Q: What does r2SCAN give for SnS (space group Pnma) (+2.4% uniaxial strain along [001]) (remark: doubtful: it relaxed to a cell whose proportions differ from the given one's by over 8%)?
A: The ΔE vs. the undeformed cell is 0.638 meV/atom and the uniaxial tensile stress (negative in compression) is 0.355 GPa.

Task: estimate the MACE-MPA-0 (machine-learned potential) result for LaCo2B2 (space group I4/mmm) ((001) biaxial strain, ε_∥ = -3%, ε_⊥ = 0).
Answer: ΔE vs. the undeformed cell 30.42 meV/atom and average of the two in-plane principal stresses (tension taken as positive) -13.68 GPa

Q: What does LDA give for Si (space group Ia-3) (+1.8% shear strain between [001] and [110])?
A: The ΔE vs. the undeformed cell is 1.206 meV/atom and the shear stress is 1.202 GPa.

Task: estimate the mBEEF result for Ti2CSi MAX phase (biaxially strained by +0.5% in the (0001) plane).
Answer: ΔE vs. the undeformed cell 0.523 meV/atom and average of the two in-plane principal stresses (tension taken as positive) 1.660 GPa

Q: What does r²SCAN+SOC give for Sr4HfPbO8 (space group P2/m) (under +6.75% shear between [001] and [010])?
A: The ΔE vs. the undeformed cell is 13.79 meV/atom and the shear stress is 4.294 GPa.

Q: What does PBEsol give for CdB2PbO6 (space group R-3) (+2.4% biaxial strain in the (10-10) plane, other dimensions held)?
A: The ΔE vs. the undeformed cell is 10.42 meV/atom and the average of the two in-plane principal stresses (tension taken as positive) is 5.769 GPa.

Task: estimate the PBEsol result for Tl2HgSiSe4 (space group I-42m) (biaxially strained by -1.5% in the (100) plane).
Answer: ΔE vs. the undeformed cell 2.206 meV/atom and average of the two in-plane principal stresses (tension taken as positive) -0.914 GPa

Task: estimate the rigid-ion Morse (force field) result for ScZnAlO4 (space group R3m) (-2.4% uniaxial strain along [0001]).
Answer: ΔE vs. the undeformed cell 3.771 meV/atom and uniaxial tensile stress (negative in compression) -4.641 GPa

Q: What does r2SCAN give for BeZn3Te4 (space group R3m) (+2.25% shear strain between [1-100] and [0001])?
A: The ΔE vs. the undeformed cell is 1.071 meV/atom and the shear stress is 0.566 GPa.

Q: What does r2SCAN give for Si3Ge2Sn (space group I-4m2) (+2.4% uniaxial strain along [001])?
A: The ΔE vs. the undeformed cell is 4.263 meV/atom and the uniaxial tensile stress (negative in compression) is 2.583 GPa.

Q: What does SevenNet-l3i5 (machine-learned potential) give for YAlO3 (space group Pnma) ([100] axis strained uniaxially by +2.4%)?
A: The ΔE vs. the undeformed cell is 3.948 meV/atom and the uniaxial tensile stress (negative in compression) is 5.021 GPa.

Task: estimate the BEEF-vdW result for ordered Sn0.5Ge0.5Se2 (space group C2/m) ((100) biaxial strain, ε_∥ = +1.5%, ε_⊥ = 0).
Answer: ΔE vs. the undeformed cell 4.176 meV/atom and average of the two in-plane principal stresses (tension taken as positive) 1.600 GPa

Task: estimate the PET-OMAD-S+D3(BJ) (machine-learned potential) result for Zn2Cd3SSe4 (space group Imm2) (biaxially strained by +1.5% in the (001) plane).
Answer: ΔE vs. the undeformed cell 1.716 meV/atom and average of the two in-plane principal stresses (tension taken as positive) 0.748 GPa

Task: estimate the r2SCAN result for YBS3 (space group C2/m) (biaxially strained by +2.25% in the (001) plane).
Answer: ΔE vs. the undeformed cell 7.930 meV/atom and average of the two in-plane principal stresses (tension taken as positive) 3.074 GPa

Q: What does PBEsol give for GaAlP2 (space group P-4m2) (-0.8% biaxial strain in the (110) plane)?
A: The ΔE vs. the undeformed cell is 1.163 meV/atom and the average of the two in-plane principal stresses (tension taken as positive) is -1.096 GPa.

Q: What does r2SCAN give for CsInBr2 (space group R-3m) (biaxially strained by +2.25% in the (0001) plane)?
A: The ΔE vs. the undeformed cell is 1.475 meV/atom and the average of the two in-plane principal stresses (tension taken as positive) is 0.245 GPa.